[r2SCAN] KLuO2 (R-3m), neutral O vacancy, vs. pure elements, 28 atoms/cell: defect formation energy = 7.10 eV